tetragonal Fe₆Cu₃PdNi₂ (P4/mmm, no. 123) by PBEsol+DMFT => maximum dynamically screened moment of a d shell in the paramagnetic state 2.359 μB, instantaneous d-shell moment (maximum over sites) 2.643 μB
tetragonal Cu₅PtNi₂ (I4/mmm, no. 139) by HSE06 => electronic DOS in a window of about ±0.2 eV centered on the Fermi energy 0.313 states/eV per atom, G_Hill 59.15 GPa, isotropic Young's modulus in the Voigt–Reuss–Hill (VRH) scheme 158.6 GPa, single-crystal elastic constant C11 215.7 GPa, single-crystal elastic constant C12 133.0 GPa, single-crystal elastic constant C13 148.9 GPa